DFT results

formula & space group & system & theory & result \\
\hline
LiFeP2O7 & C2 & element: Li & r²SCAN+U & average Li binding energy 5.77 eV per atom; mean deinsertion voltage from the starting composition to the Li-free host 5.77 V; ΔV/V$_0$ on Li insertion (V$_0$ = volume of the Li-free host) -0.2 %; voltage averaged over the extraction of all lithium 5.77 V \\
triclinic CoLi$_3$NiO$_5$ & P-1 & element: Li & r²SCAN+U & average Li binding energy 4.65 eV per atom; mean deinsertion voltage from the starting composition to the Li-free host 4.65 V; ΔV/V$_0$ on Li insertion (V$_0$ = volume of the Li-free host) 8.8 %; energy of the fully Li-extracted structure relative to competing phases 448 meV/atom \\
triclinic F$_2$Li$_2$MnO$_4$S & P-1 & element: Li & DFT-r2SCAN & average Li binding energy 4.51 eV per atom; mean deinsertion voltage from the starting composition to the Li-free host 4.51 V; ΔV/V$_0$ on Li insertion (V$_0$ = volume of the Li-free host) 15.9 %; energy of the fully Li-extracted structure relative to competing phases 94 meV/atom; theoretical gravimetric energy density (Li-ion cathode) 1191 Wh/kg \\